According to PET-OMat-S (machine-learned potential), L12 FeNi3 (remark: doubtful: the cell and its end members may not have kept one structure) has an energy of mixing from Fe and Ni in the Fm-3m structure of -110.5 meV/atom.